DFT results

- bare cubic TaN(100), distorted, reaction Hf(NMe2)4 → C8H23HfN4* + H* (by C-H scission, on the surface's metal atoms; Hf(NMe2)4 = tetrakis(dimethylamido)hafnium) at a full inhibitor layer of (dimethylamino)trimethylsilane (bound by SiMe3(NMe2) → SiC5H14N* + ½ H2; 1.9 per nm²), less one molecule per cell,, 1.54 nm² cell: r2SCAN+rVV10 (remark: the ideal slab's distortion is peculiar to this cell) Bader charge of the reacting C atom at the transition state 0.10 e, Bader charge of the reacting H atom at the transition state -0.20 e
- bare WC(0001), ending in W, reaction Ru(tmm)(CO)3 → C7H5O3Ru* + H* (by C-H scission; Ru(tmm)(CO)3 = tricarbonyl(trimethylenemethane)ruthenium) at a full inhibitor layer of aniline (bound by aniline → C6H6N* + ½ H2; 3.4 per nm²), less one molecule per cell,, 0.88 nm² cell: r2SCAN+rVV10 (remark: the layer has a lower form) Bader charge of the reacting C atom at the transition state -0.57 e, Bader charge of the reacting H atom at the transition state -0.18 e
- pristine (100) surface of TiN, reaction C12H28NSi* + H2 → SiMe2(nOct)(NMe2) + H* at a full inhibitor layer of (dimethylamino)dimethyl(octyl)silane (bound by SiMe2(nOct)(NMe2) → SiC12H28N* + ½ H2; 1.1 per nm²), A = 1.78 nm² per cell: r2SCAN+rVV10 (remark: crowded by its periodic images; the reference surface relaxed to a lower form) Bader charge of the reacting C atom at the transition state -0.04 e, Bader charge of the reacting N atom at the transition state -1.47 e
- clean Ru(0001), reaction Ru(tmm)(CO)3 → Ru(tmm)(CO)2* + CO* (Ru(tmm)(CO)3 = tricarbonyl(trimethylenemethane)ruthenium) at a full inhibitor layer of 1,3-diisopropylimidazol-2-ylidene (bound by IiPr → C9H15N2* + ½ H2; 1.9 per nm²), less one molecule per cell,, A = 1.57 nm² per cell: r2SCAN+rVV10 Bader charge of the reacting C atom at the transition state 0.61 e
- bare W(110), reaction Hf(MeCp)2Me2 → C14H19Hf* + H* (by C-H scission; Hf(MeCp)2Me2 = dimethylbis(methylcyclopentadienyl)hafnium) at a full inhibitor layer of bis(dimethylamino)dimethylsilane (bound by SiMe2(NMe2)2 → SiC4H12N* + C2H6N*; 1.3 per nm²), less one molecule per cell,, 1.48 nm² cell: r2SCAN+rVV10 Bader charge of the reacting C atom at the transition state -0.55 e, Bader charge of the reacting H atom at the transition state -0.17 e
- bare Cu(111), reaction Ta(NtBu)(NMe2)3 → C10H26N4Ta* + H* (by C-H scission; Ta(NtBu)(NMe2)3 = (tert-butylimido)tris(dimethylamido)tantalum), 1.48 nm² cell: r2SCAN+rVV10 Bader charge of the reacting C atom at the transition state 0.56 e, Bader charge of the reacting H atom at the transition state -0.20 e
- pristine (100) surface of TiC, reaction Ru(dmbd)(CO)3 → C9H9O3Ru* + H* (by C-H scission; Ru(dmbd)(CO)3 = tricarbonyl(2,3-dimethylbutadiene)ruthenium), A = 1.21 nm² per cell: r2SCAN+rVV10 Bader charge of the reacting C atom at the transition state -0.23 e, Bader charge of the reacting H atom at the transition state 0.16 e